Simulation summary

When AlGa3GeAs2Se (space group Cm) is calculated with PBEsol, the volume is 23 Å³ per atom.
When cubic magnesium hexafluorozirconate is calculated with GW (G0W0@r2SCAN), the computed smallest direct gap is 11.44 eV.
We ran PBEsol on Al3Si (space group Pm-3m) (remark: doubtful) and found that its density of states within about 0.2 eV of the Fermi level is 0.438 states/eV per atom and its mean Fermi velocity is 9.994 10⁵ m/s.
We ran PET-OMAD-S (machine-learned potential) on Ag2CuAsTe4 (space group I-4) (+2% biaxial strain in the (110) plane) and found that its lowest optical phonon at the zone centre (negative if imaginary) is 22.36 cm⁻¹.